Q: What does DFT-HSE06 give for C_N-B_Al in 2H-AlN (charge 0, spin 1/2, about C1 symmetry, nucleus: Al with 3 N at 1.87 to 1.88 Å and 1 C at 2.10 Å, 2.1 Å from the atom with the most spin) (remark: the isotropic part lacks core polarization)?
A: The isotropic hyperfine parameter a for ²⁷Al is 65.2 MHz and the axial part b of the aluminum-27 hyperfine interaction (A∥ = A_iso + 2b) is 17.4 MHz.